Q: What does r²SCAN+rVV10 give for a free-standing (-101) slab of monoclinic (P21/c) Hf0.5Zr0.5O2 with 8 cation layers (Hf and Zr in alternate planes, with 1 × (O replaced by NH) on each face per 35 Å² cell) (remark: not checked against measurements)?
A: The average bond length d_avg between surface NH and its 2 coordinating cations is 2.11 angstrom, the avg. NH Bader charge (at the surface, bound to 2 cations) is -1.18 e, the mean cation–O bond length for 3-coordinate O at the surface is 2.11 angstrom and the average Bader charge of surface O_3c is -1.31 e.

Q: What does r²SCAN+rVV10 give for a free-standing (001) slab of monoclinic (P21/c) ZrO2 with 6 cation layers (with 1 × (O replaced by NH) on each face per 27 Å² cell) (remark: not checked against measurements)?
A: The average bond length d_avg between surface NH and its 2 coordinating cations is 2.13 angstrom, the avg. NH Bader charge (at the surface, bound to 2 cations) is -1.17 e, the mean cation–O bond length for 2-coordinate O at the surface is 2.03 angstrom, the average Bader charge of surface O_2c is -1.29 e, the mean cation–O bond length for 3-coordinate O at the surface is 2.07 angstrom and the average Bader charge of surface O_3c is -1.30 e.